Compound & Space group & System & Theory & Work function [eV] \\
\hline
NiIrSb2 & Pnnm & (111) surface, no spin & r²SCAN+rVV10 & 4.73 \\
Pt2Bi3(11-26) & R-3 & - & r²SCAN & 4.29 \\
TlCoRhO4(001) & Pnma & - & r²SCAN & 4.76 \\
Ca2Mg12Mn4Rh9Pd8(0001) & P-3m1 & - & r²SCAN & 2.44 \\
WSi & P4/nmm & (110) surface & r²SCAN & 4.52 \\
CsPd2P4(101) & I4/mmm & - & r²SCAN & 2.85 \\
CaAl3(01-18) & R-3m & - & r²SCAN & 3.81 \\
LaScGe(001) & P4/nmm & - & r²SCAN & 2.47 \\
ZrVZn4(10-10) & P63mc & - & r²SCAN & 3.97 \\
NbCoSi(012) & Pnma & spin-unpolarized & r²SCAN & 4.26 \\
ZrBi2 & Pnma & (101) surface & r²SCAN & 3.94 \\
Pt5Al(10-12) & P-62m & - & r²SCAN & 5.21 \\
MnCo2Si2(11-20) & P-3m1 & - & r²SCAN & 4.62 \\
D03 Cu3Al(211) & - & - & r²SCAN & 4.56 \\
Y2Ni2Sn(013) & Immm & spin-unpolarized & r²SCAN & 3.56 \\
Hg3Nb13N12(0001) & P-6m2 & - & r²SCAN & 4.51 \\